DFT results

perovskite VYO3 [No. 62]
functional: r2SCAN+U
min ω_opt(Γ): 117 cm-1

VNb2Mg2O8 [No. 15]
functional: r2SCAN+U
min ω_opt(Γ): 104 cm-1

TiMnLiO4 [No. 95]
functional: DFT (r2SCAN)
min ω_opt(Γ): 70 cm-1

BeAg2SiS4 [No. 7]
functional: r2SCAN+rVV10
min ω_opt(Γ): 39 cm-1
frequency of the highest optical mode at the Γ point (LO–TO splitting included): 591 cm-1
maximum eigenvalue of the total (electronic + ionic) static dielectric tensor: 8.34

Zr3GeO [Cmcm]
functional: DFT (r2SCAN)
min ω_opt(Γ): 109 cm-1
ω_max(Γ) without LO-TO splitting: 438 cm-1

TiY2N3 [No. 71]
functional: DFT (r2SCAN)
min ω_opt(Γ): -143 cm-1
ω_max(Γ) without LO-TO splitting: 566 cm-1

PaGaMn2O6 [No. 146]
functional: DFT (r2SCAN)
min ω_opt(Γ): 117 cm-1

HgMg2S3 [No. 43]
functional: r2SCAN+rVV10
min ω_opt(Γ): 28 cm-1
frequency of the highest optical mode at the Γ point (LO–TO splitting included): 408 cm-1

FeLi4SbO6 [No. 5]
functional: r2SCAN+U
min ω_opt(Γ): 130 cm-1

CuGdO3 [No. 167]
functional: r2SCAN+U
min ω_opt(Γ): 39 cm-1

CaFeOSe [Pnma]
functional: DFT (r2SCAN)
min ω_opt(Γ): 51 cm-1

SrCa3Mg4Si8O24 [P2]
functional: r2SCAN+rVV10
min ω_opt(Γ): 88 cm-1
frequency of the highest optical mode at the Γ point (LO–TO splitting included): 1156 cm-1

Ba3Fe2WO9 [P63mc]
functional: r2SCAN+U
min ω_opt(Γ): 52 cm-1

VSc3O6 [No. 148]
functional: DFT (r2SCAN)
min ω_opt(Γ): 149 cm-1

Co2Ge3O8 [Pmn21]
functional: DFT (r2SCAN)
min ω_opt(Γ): 65 cm-1

Ni2CoP2O8 [No. 14]
functional: r2SCAN+U
min ω_opt(Γ): 107 cm-1

Cu3GdBa2O6 [No. 123]
functional: r2SCAN+U
min ω_opt(Γ): 52 cm-1

NiGeB2O6 [No. 148]
functional: r2SCAN+U
min ω_opt(Γ): 236 cm-1

LiLa2RuO6 [P21/c]
functional: DFT (r2SCAN)
min ω_opt(Γ): 75 cm-1

GaTa4Te4Se4 [F-43m]
functional: DFT (r2SCAN)
min ω_opt(Γ): -797 cm-1
ω_max(Γ) without LO-TO splitting: 266 cm-1

MgZn7O8 [P3m1]
functional: r2SCAN+rVV10
min ω_opt(Γ): 87 cm-1
frequency of the highest optical mode at the Γ point (LO–TO splitting included): 611 cm-1

Ta2AlO6 [No. 136]
functional: DFT (r2SCAN)
min ω_opt(Γ): 85 cm-1

HgAg2I4 [No. 111]
functional: r2SCAN+rVV10
min ω_opt(Γ): 20 cm-1
frequency of the highest optical mode at the Γ point (LO–TO splitting included): 129 cm-1

CrAl3O6 [No. 146]
functional: r2SCAN+U
min ω_opt(Γ): 291 cm-1

Li4CuNi3P4O16 [No. 6]
functional: r2SCAN+U
min ω_opt(Γ): 92 cm-1

BaAgIn4 [Cmcm]
functional: DFT (PBEsol)
min ω_opt(Γ): 34 cm-1
ω_max(Γ) without LO-TO splitting: 162 cm-1
in-phase vibration frequency of Ba and its periodic replicas: 90 cm-1

W2ZnCuO8 [No. 1]
functional: DFT (r2SCAN)
min ω_opt(Γ): 81 cm-1

V4Sr4O11 [No. 5]
functional: DFT (r2SCAN)
min ω_opt(Γ): 62 cm-1

FeNi2SbO6 [No. 146]
functional: r2SCAN+U
min ω_opt(Γ): 180 cm-1

NaO3 [No. 44]
functional: DFT (r2SCAN)
min ω_opt(Γ): 145 cm-1

W2GdRbO8 [No. 15]
functional: r2SCAN+U
min ω_opt(Γ): 70 cm-1

Li4NiFe3P4O16 [No. 6]
functional: r2SCAN+U
min ω_opt(Γ): 94 cm-1